Calculated properties

When V_Si near the SiO$_2$/4H-SiC(1-100) interface (5.6 Å into the 4H-SiC from interface 2, at a site bonded to 4 C, Fermi level at the VBM of 4H-SiC, against Si) is calculated with r2SCAN (remark: one site in one model; not checked against measurements), the defect formation energy in charge state -1 is 8.52 eV, the defect formation energy in charge state -2 is 10.60 eV, the defect formation energy in charge state -3 is 13.09 eV and the defect formation energy in charge state -4 is 16.05 eV.
When the band of the symmetric Hf-O stretch of OH bonded to Hf (mixed with the motion of the slab's own bonds; one mode per cell) at the reacting site before the step O-H* + O-Hf(OH)3* → (O)2Hf(OH)2* + H2O (earlier: HfCl4 binds at O-H and loses Cl as HCl, then H2O replaces the grafted group's Cl with OH, releasing HCl (three times)) on a-SiO$_2$ terminated by OH at an areal density of 4.1 nm⁻² (simulation cell of 1.5 nm²) is calculated with PBEsol (remark: not checked against measurements; one small patch, and a learned potential made the glass; less sure, as it couples to atoms that were held), the surface-normal component of the infrared intensity per cell is 11 km/mol.
We ran HSE06 ΔSCF on r2SCAN geometries on an O atom (neighbours Zn at 1.86 Å (which has 4 O), Zn at 1.91 Å (5 O), In at 2.04 Å (5 O); H at 2.17 Å; 2.16 Å from the defect) at an O vacancy with one H 2.5 Å away (charge -1; as H on metal; the missing O was bonded to 1 In and 3 Zn; the metals nearest to the vacant site are Zn at 1.5 Å, Zn at 1.7 Å, In at 2.1 Å, Zn at 2.1 Å and Zn at 3.1 Å) in amorphous In-Zn oxide (In:Zn = 1:3) (remark: not checked against measurements; a learned potential made the glass; it may ionize in a larger cell; metals trap two of the electrons, and in HSE06 such forms are almost never as stable as charge +1; without the cell's charged background, about 0.2 eV higher per unit of positive charge) and found that its O 1s chemical shift in binding energy, referenced to the average of all O sites in the defect-free film is -0.74 eV.
We ran r2SCAN with HSE06 band edges on a Zr substitutional on Mg in MgZnO$_2$ [Pmc2$_1$] (ordered alloy, under the most favorable growth conditions for the defect, Δμ_Zr = -4.68 eV and Δμ_Mg = -2.66 eV relative to the elemental phases) (remark: the host itself is unstable; the chemical potentials are unsure; an unsure finite-size correction; not checked against measurements) and found that its ΔE$_f$(q = +2) with the Fermi energy at the VBM is -4.47 eV and its formation energy with the Fermi level at midgap is -0.60 eV.